DFT (PBE) gives Mo6SbS8 (R-3) a density of states within about 0.4 eV of the Fermi energy of 0.386 states/eV per atom.
DFT (PBE) predicts that the (001) surface of rock-salt AlAs (Fm-3m) (13.1 Å film) (remark: doubtful: it includes the strain energy of another functional's geometry) has a surface energy of 0.38 J m-2.
DFT (PBE) predicts that Cd2HfSiO6 (Cm) has an effective mass of electrons of 0.31 m0.
PBE+D3(BJ) gives aluminium antimonide (AlSb) (F-43m) an incompressibility of 55 GPa. Measurements on AlSb (F-43m) find a bulk modulus of 56 GPa.
RPBE predicts that the PtNi4(100) surface (C2/m) (10.8 Å film) (remark: doubtful: it includes the strain energy of another functional's geometry) has a surface energy of 2.00 J m-2.
r2SCAN meta-GGA gives TaVNb2O10 (P1) (remark: doubtful: it includes the strain energy of another functional's geometry) a formation energy from the elements of -2.84 eV atom⁻¹.
DFT (PBE) predicts that the NbW(100) surface (Cmmm) (11.3 Å film) has an E_vac − EF of 3.88 eV.
PBE+D3(BJ) gives SnSSe (Pm) a harmonic mean of the directional hole effective masses of 0.885 m0.
optB88-vdW predicts that Sc substituting for W in WMoS2Te2 (P3m1) (1 in 4) has a theoretical E_LUMO − E_HOMO of 0.000 eV.
EAM (force field) gives NiCuAl3 (P-3m1) an incompressibility of 87 GPa.
rVV10 gives a sheet of BiSb7S6Se6 a mixing energy relative to isostructural Bi4S3Se3 and Sb4S3Se3 sheets of -2.027 meV atom⁻¹.
PET-OMAD-S (machine-learned potential) gives the (001) surface of W2C (Pbcn) (5.2 Å film) a surface energy of 3.42 J m-2.
DFT (PBEsol) gives the WMo(100) surface (Cmmm) (9.5 Å film) (remark: doubtful: it includes the strain energy of another functional's geometry) a surface energy of 3.93 J m-2.
MACE-MPA-0 (machine-learned potential) predicts that Sn4Si4C5Ge3 (Pm) has a formation energy from the elements of 0.42 eV atom⁻¹.
r2SCAN meta-GGA predicts that the (10-10) surface of ZrN (P63/mmc) (8.2 Å film) (remark: doubtful: it includes the strain energy of another functional's geometry) has a surface energy of 1.69 J m-2.
optB88-vdW predicts that the B1 tantalum(IV) carbide(110) surface (6.3 Å film) has a density of states within about 0.2 eV of the Fermi energy of 0.416 states/eV per atom.